Calculated properties

stannite copper cadmium tin sulfide (I-42m), substitutional As impurity at the Cd site (As_Cd), 1 in 4 | revM06 (remark: doubtful) | total spin magnetic moment of the cell 0.250 μ_B | largest on-site spin moment 0.054 μ_B
Ge2Si5C (Cm), (010) surface, 7.3 Å film | r²SCAN | electron affinity (EA) 4.44 eV
B2PSb (R3m), (11-20) surface, 6.9 Å film | rSCAN | calculated bandgap energy 0.53 eV
Cd2ZnS2Te (Cm), neutral Te vacancy (V_Te), 36-atom cell | r2SCAN0 | calculated widest DOS gap near the Fermi level EF 2.808 eV | calculated gap between the highest occupied and lowest unoccupied levels 2.808 eV